HfZr2TiS6O2 in C2; DFT (r2SCAN) (remark: doubtful: it includes the strain energy of another functional's geometry); HfZr2TiO8–HfZr2TiS8 mixing energy (C222 endmembers as reference) 207.7 meV/atom